Simulation summary

compound	space group	case	functional	remark	result
AgIn	P6/mmm, No. 191	neutral antisite silver on the indium sublattice (AgIn) (site 1 of 2), cell size N_atoms = 36	LDA	-	electronic density of states near the Fermi level (within about 0.4 eV) 0.349 states/eV per atom
TiSn₄S₅Se₅	-	neutral antisite sulfur on the selenium sublattice (SSe) (site 5 of 5) in a sheet, cell size N_atoms = 30	TASK	doubtful	valence band maximum below the vacuum level 6.50 eV
Rh₆Mg₄InGa	I4/mmm, No. 139	-	PBEsol	-	bulk modulus B 145 GPa
TiCo2P2	P-3m1	(11-20) surface, 3.6 Å film	LDA	-	electronic density of states near the Fermi level (within about 0.2 eV) 1.327 states/eV per atom; DOS spin polarization near EF -41.09 %
BaSr₂Ca₄	P3m1, No. 156	-	r²SCAN	-	cell parameter a 4.102 Å; c-axis lattice parameter 23.83 Å; crystal density 2.261 g/cc; average nearest-neighbour interatomic distance 4.060 Å; minimum atomic pair distance r_min 3.956 Å
RuAl₁₂	Im3̄, No. 204	neutral carbon interstitial (Cᵢ), 26-atom supercell, Al-rich conditions	PBEsol	-	ΔEf 1.73 eV
Hf₅C₄N(100) slab	C2/m, No. 12	t_film = 14.1 Å	HISS	-	electronic density of states near the Fermi level (within about 0.2 eV) 0.200 states/eV per atom
TaFePt14	P4/mmm	neutral Fe-on-Pt antisite (site 3 of 5), 32-atom cell	r2SCAN+rVV10	-	electronic density of states near the Fermi level (within about 0.4 eV) 0.902 states/eV per atom; DOS spin polarization near EF -4.13 %; M_tot per cell 14.65 μ_B; largest on-site spin moment 3.592 μ_B
Au₂Sn₃	P6₃/mmc, No. 194	neutral gold-site vacancy (VAu), cell size N_atoms = 40	OFR2	-	electronic density of states near the Fermi level (within about 0.4 eV) 0.415 states/eV per atom
BaMn₂Bi₂	I4/mmm, No. 139	selenium-for-bismuth substitution (SeBi), 1 of 10 replaced	PBEsol	not the ground state; doubtful: it relaxed to a cell whose proportions differ from the given one's by over 8%	substitution energy -1.38 eV
MnGaGe	P4/nmm	Cu substituting for Ga, 1 in 8	HSEsol	-	electronic density of states near the Fermi level (within about 0.4 eV) 0.315 states/eV per atom; DOS spin polarization near EF -25.74 %; M_tot per cell 25.72 μ_B; largest on-site spin moment 3.494 μ_B
TaMo₂B₂	P4/mbm, No. 127	carbon-for-boron substitution (CB), 1 of 12 replaced	r²SCAN	-	electronic density of states near the Fermi level (within about 0.4 eV) 0.454 states/eV per atom
2H-VSe₂	-	nanosheet, number of layers: 2	HSE06+D3(BJ)	doubtful	conduction band minimum below the vacuum level 5.40 eV
ordered Sn₀.₈Ge₀.₂Se₂	C2/m, No. 12	-	LDA	-	volume 24.0 A^3/atom
Cd₂BiSbO₆	R3, No. 146	-	LDA	doubtful: it includes the strain energy of another functional's geometry	mixing enthalpy with respect to R3 CdBiO₃ and R3 CdSbO₃ -126.1 meV per atom
NbWMo₂(100) slab	Immm, No. 71	t_film = 9.5 Å	optB88-vdW	doubtful: it includes the strain energy of another functional's geometry	surface energy per unit area 3.55 J/m²
Zr₂Sn	I4/mcm, No. 140	neutral zirconium-site vacancy (VZr), cell size N_atoms = 24	r²SCAN	-	mean radial shift ⟨Δr⟩ of the defect's first neighbours (negative if inward) -0.481 Å; maximum displacement of a host atom from its unrelaxed position 1.405 Å
Al₄NPAs₂	I4̄2m, No. 121	-	rSCAN	-	calculated band-gap energy 0.98 eV
In3Ga3STe5	-	neutral Te-on-S antisite in a sheet, 60-atom cell	r2SCAN-L	doubtful	conduction band minimum below the vacuum level 3.82 eV
Ti₂Ni₂Ga(101) slab	P4/mbm, No. 127	t_film = 9.6 Å	PBEsol	-	calculated band-gap energy 0.00 eV
KB3H8	P21/m	Zn-for-B substitution (4-fold site), with 16.7% zinc	PBEsol+D3(BJ)	-	calculated largest energy gap near the Fermi level 3.619 eV; calculated gap between the highest occupied and lowest unoccupied levels 0.470 eV
RhCu₄	I4/m, No. 87	neutral rhodium-site vacancy (VRh), cell size N_atoms = 30	r²SCAN	-	electronic density of states near the Fermi level (within about 0.4 eV) 0.512 states/eV per atom
Sn₃Te₄	R3̄m, No. 166	arsenic-for-tin substitution (AsSn) (site 2 of 2), 1 of 12 replaced	HSE06	-	electronic density of states near the Fermi level (within about 0.4 eV) 0.420 states/eV per atom
Hf₅BN₄	I4/m, No. 87	selenium-for-nitrogen substitution (SeN), 1 of 12 replaced	r²SCAN	doubtful	substitution energy 4.16 eV